First-principles data

compound & space group & system & method & result \\
\hline
CaIn2SnTe4 & P2/m & - & r2SCAN+SOC & density of states N(E) averaged over approximately E_F ± 0.4 eV 0.420 states/eV per atom \\
K2PtSb2(100) & Cmcm & 13.8 Å thick film & PET-OMat-S (machine-learned potential) & surface energy σ 0.15 J/m² \\
GaAl3B2As6 & P3m1 & C substituting for As (site 6 of 6), 1 in 18 & r2SCAN & unit-cell parameter a 3.766 Å; cell parameter along the c axis 18.68 Å; mean shortest interatomic distance from the doping site 1.582 Å; per-atom volume change ΔV/V_0 -3.340 % \\
GeRhSc & Pnma & - & HSE06 & density of states N(E) averaged over approximately E_F ± 0.4 eV 0.250 states/eV per atom \\